DFT results

Mg impurity in the Σ27 (115)/[11̄0] symmetrical tilt grain boundary of fcc Cu, 1 solute atom per 1.00 nm² / RPBE (remark: the same calculation in r2SCAN missed its lab check) / solute segregation energy to the lowest-energy site from a substitutional site in bulk Cu (negative if bound) -0.43 eV